First-principles data

triclinic C₂₄H₁₈CuN₂O₈ (P-1, triclinic) by HSE06 => maximum absolute site-projected moment within Cu spheres 0.73 μ_B
monoclinic Cs₂AgCo₃F₁₂ (C2/m, monoclinic) by HSE06 => maximum absolute site-projected moment within Co spheres 3.15 μ_B, maximum absolute site-projected moment within F spheres 0.16 μ_B
Mg30CrVO32 (P4/mmm) by HSE06 => maximum absolute site-projected moment within Cr spheres 3.12 μ_B, maximum absolute site-projected moment within V spheres 2.23 μ_B
rhombohedral K₃Rh₂O₆ (R-3, rhombohedral) by HSE06 => maximum absolute site-projected moment within Rh spheres 0.84 μ_B, maximum absolute site-projected moment within O spheres 0.20 μ_B
Ag3ZrCl8 (C222) by HSE06 => maximum absolute site-projected moment within Ag spheres 0.15 μ_B, maximum absolute site-projected moment within Cl spheres 0.14 μ_B
triclinic PdPaF₆ (P-1, triclinic) by HSE06 => maximum absolute site-projected moment within Pd spheres 0.80 μ_B
triclinic CaFeV(P₂O₇)₂ (P1, triclinic) by HSE06 => maximum absolute site-projected moment within Fe spheres 4.09 μ_B, maximum absolute site-projected moment within V spheres 1.51 μ_B
triclinic Ag₂Cu₃Cl₈ (P-1, triclinic) by HSE06 => maximum absolute site-projected moment within Cu spheres 0.66 μ_B, maximum absolute site-projected moment within Cl spheres 0.14 μ_B